Computed values

perovskite NaFeF$_3$(100) surface, 8.5 Å thin film
functional: GGA-PBEsol
surface energy: 0.46 J/m2

tetragonal Hf$_2$FeIn(110) surface (P4/mmm), 10.7 Å thin film
functional: HSE06
remark: doubtful: it includes the strain energy of another functional's geometry
surface energy: 1.66 J/m2

orthorhombic Sc$_2$ZrN$_3$(001) surface (Immm), 19.1 Å thin film
functional: MS-B86bl
remark: doubtful: it includes the strain energy of another functional's geometry
surface energy: 2.56 J/m2

double perovskite Sr$_2$CuWO$_6$(100) surface, 5.4 Å thin film
functional: PET-OMat-S (machine-learned potential)
surface energy: 0.72 J/m2

scheelite LiYF$_4$(001) surface, 13.3 Å thin film
functional: r²SCAN
surface energy: 0.83 J/m2

orthorhombic CaO$_2$(001) surface (Immm), 9.1 Å thin film
functional: LDA
remark: doubtful: it includes the strain energy of another functional's geometry
surface energy: 0.90 J/m2

tetragonal HfZrTi$_2$N$_4$(110) surface (P4mm), 6.6 Å thin film
functional: HSE06
remark: doubtful: it includes the strain energy of another functional's geometry
surface energy: 1.33 J/m2

monoclinic Cd$_4$HgTe$_5$(010) surface (Cm), 4.6 Å thin film
functional: GGA-PBEsol
surface energy: 0.21 J/m2